Computed values

Si (Fd-3m), Te on Si's site at the perfect 60° dislocation, Burgers vector 1/2⟨110⟩, line along ⟨110⟩, glide plane (111), core structure: glide set, with a 5/7 ring and its core atoms paired along the line, one defect per 15.4 Å of line by HSE06 on r2SCAN geometries (remark: not checked against measurements) => most stable charge state at the dislocation core with the Fermi level at mid-gap 1 e, ground-state charge of the defect in bulk material away from the dislocation, EF at the middle of the band gap 2 e, (+2/+1) transition level above the bulk valence band maximum for the defect in bulk material 0.76 eV, (+1/0) transition level above the bulk valence band maximum for the defect in bulk material 1.02 eV
hexagonal SiC (P63mc, hexagonal), indium on the silicon sublattice at a threading edge dislocation with b = 1/3⟨11-20⟩, polytype 4H, 1/3⟨11-20⟩(1-100) slip system, ξ = [0001], minimum-energy core among those found, linear defect density of 1 per 10.1 Å by HSE06 on r2SCAN geometries (remark: not checked against measurements) => most stable charge state at the dislocation core with the Fermi level at mid-gap -1 e, ground-state charge of the defect in bulk material away from the dislocation, EF at the middle of the band gap -1 e, core-site defect level (0/-1) above bulk Ev 1.35 eV, (0/-1) transition level above the bulk valence band maximum for the defect in bulk material 0.35 eV